wolframite-type gallium tantalate, +1% strain applied along the [100] axis by PBEsol -> total (electronic + ionic) dielectric constant 22.6
S1 Sc2 Te1 [No. 160] by BEEF-vdW -> E$_f$ -1.51 eV/atom
I1 O6 Rh1 Sr1 [No. 149] by BLYP -> calculated minimum vertical band gap 0.626 eV
F8 In1 Ni2 [No. 12] by r2SCAN+rVV10 (remark: not the ground state) -> softest optical mode frequency at q = 0 (negative if unstable) 84.17 cm⁻¹
Cs1 F6 Li1 Pb1 [No. 149] by SevenNet-l3i5 (machine-learned potential) -> bulk modulus K 21 GPa
Hf2 O1 [No. 164], in the Ti$_2$O lattice by HISS -> mean density of states in a window of roughly ±0.2 eV centred on E$_F$ 0.147 states/eV per atom
Fe1 Nb1 Ti2 V2 [No. 12], under biaxial strain of -3% in the (100) plane by PBEsol -> softest optical mode frequency at q = 0 (negative if unstable) 126.9 cm⁻¹
beta-zirconium monosilicide [No. 63], +2.4% strain applied along the [010] axis by HISS -> softest optical mode frequency at q = 0 (negative if unstable) 164.7 cm⁻¹
Na2N3Br [P4/mbm] by revTPSS (remark: doubtful) -> directional harmonic mean hole mass ⟨1/m$_h$*⟩⁻¹ 1.333 mₑ
Cs1 Pb1 Sb1 [No. 186] by LDA (remark: without LO-TO splitting) -> highest-frequency Γ mode without LO–TO splitting 149 cm⁻¹
Ba1 Ni4 Pt4 Sr3 [No. 25] by vdW-DF2 -> E$_f$ -0.64 eV/atom
Ba1 Ge2 Ni2 O7 [No. 139] by r2SCAN (remark: not the ground state) -> total magnetic moment per atom 0.33 μ_B/atom
Ga1 Hf1 Sc1 Zn1 [No. 216] by PBEsol -> bulk modulus K 105 GPa
Ga5PAs3Sb [R3m] by r2SCAN -> cell parameter a 4.044 Å, c-axis lattice parameter 49.59 Å, volumetric mass density 5.151 g/cm^3, mean nearest-neighbour (NN) spacing 2.445 Å
Pd3PtAg2S6 [P-3m1] by PBEsol (remark: without LO-TO splitting) -> highest-frequency Γ mode without LO–TO splitting 349 cm⁻¹
Ge3 Sn1 [No. 122] by r2SCAN -> E$_f$ 0.03 eV/atom